Calculated properties

- Sr3Ca3HfO8 [C2/m], -2% uniaxial strain along [001]: HSE06 hybrid DFT cell volume per atom 16 A^3/atom